DFT results

Q: What does PBEsol give for neutral Zr<sub>i</sub> in tetragonal ZrIrIn<sub>5</sub> (P4/mmm) (28 atoms per supercell)?
A: The density of electronic states g(E) within roughly 0.4 eV on either side of the Fermi level is 0.466 states/eV per atom.

Task: estimate the HSE06 result for FeTaNbO6 (Cm).
Answer: ΔH<sub>f</sub> -2.62 eV atom⁻¹